We ran optB88-vdW on a (11-20)-oriented TiNb$_{3}$CN$_{3}$ surface [R3m, rhombohedral] (7.7 Å film) and found that its theoretical energy band gap is 0.0 eV.
When a (111)-oriented Li$_{2}$PtH$_{6}$ surface [Fm-3m, cubic] (15.3 Å film) is calculated with HSE, the theoretical energy band gap is 4.1 eV.
When the (010) surface of BeZn3SeTe3 [Cm] (8.3 Å film) is calculated with HSE, the theoretical energy band gap is 2.9 eV.
We ran GGA-PBEsol on a (001)-oriented Tl$_{2}$ZnF$_{4}$ surface [I4/mmm, tetragonal] (6.9 Å film) and found that its theoretical energy band gap is 3.9 eV.
We ran r²SCAN on a (100)-oriented CrAsTe surface [Pca2$_{1}$, orthorhombic] (9.4 Å film) and found that its theoretical energy band gap is 0.2 eV.
We ran HSE on the (100) surface of LaAuN [P4/nmm] (5.5 Å film) and found that its theoretical energy band gap is 0.0 eV.
When a (110)-oriented Y$_{2}$ZnIn surface [P4/mmm, tetragonal] (10.1 Å film) is calculated with GGA-PBEsol, the theoretical energy band gap is 0.0 eV.
When a (001)-oriented Ta$_{6}$Mo$_{5}$Co surface [Immm, orthorhombic] (13.5 Å film) is calculated with HISS, the theoretical energy band gap is 0.0 eV.
When a (110) film of Zr3Ti2Zn (about 9 Å thick, with V for the outermost Ti) is calculated with HSE, the theoretical energy band gap is 0.0 eV.
We ran r2SCAN+rVV10 on Sn$_{4}$Se$_{3}$SC$_{4}$N$_{4}$F$_{4}$ [Pm, monoclinic] and found that its theoretical energy band gap is 2.7 eV.
We ran HSE on a (110)-oriented Ti$_{2}$V$_{2}$GaS$_{8}$ surface [Imm2, orthorhombic] (14.5 Å film) (remark: doubtful) and found that its theoretical energy band gap is 0.7 eV.
When the (110) surface of Mo2IrCo [P4/mmm] (3.8 Å film) is calculated with HSE, the theoretical energy band gap is 0.0 eV.